First-principles data

crystal  space group  system  theory  remark  result
Pd2NiSb6  P-31m  (10-10) surface, 5.7 Å film  r2SCAN  -  average nearest-neighbor distance 2.538 angstrom; film thickness t from the outermost nuclear positions 3.370 angstrom; minimum atomic pair distance r_min 2.507 angstrom
TaCu  P4/nmm, No. 129  -  vdW-DF3-opt1  -  electronic density of states near the Fermi level (within about 0.2 eV) 0.768 states/eV per atom; average electron speed at the Fermi level 4.507 10⁵ m/s
K2CuSb  Cmcm  Sn substituting for Sb, 1 in 8  r2SCAN  -  net magnetic moment of the simulation cell (spin only) 1 μ_B; maximum atom-resolved spin moment 0.136 μ_B
In₇P₂Sb₅  Cm, No. 8  neutral V(Sb) (site 1 of 5), 42-atom host supercell  r2SCAN  -  avg. 1NN radial relaxation around the defect (+ outward, − inward) -0.392 angstrom; largest displacement magnitude among host-lattice atoms 0.597 angstrom
GaAl₄P₄Sb  C2, No. 5  -  r²SCAN+D3(BJ)  -  m_e* 0.36 m₀
Ti₂Ag  I4/mmm, No. 139  Y(Ti), 1 out of 18  PET-OMat-S (machine-learned potential)  -  energy of substitution 0.78 eV
LiRuO₃  Pnma, No. 62  (001) surface plane, 10.0-Å-thick slab  MACE-MPA-0 (machine-learned potential)  -  surface energy per unit area 0.87 J m-2
Ga₇N₂P₂As₃  P1, No. 1  C(N) (site 2 of 2), 1 out of 4  AM05  doubtful: it includes the strain energy of another functional's geometry  energy of substitution 2.01 eV